Computed values

[PBEsol] LaYNiCu (F-43m): density of electronic states g(E) within roughly 0.2 eV on either side of the Fermi level = 0.781 states/eV per atom, ⟨v_F⟩ = 3.877 10⁵ m/s, Hill-averaged shear modulus G_H = 25.12 GPa, E_Hill = 67.84 GPa, elastic stiffness constant C11 = 117.1 GPa, elastic stiffness constant C12 = 54.93 GPa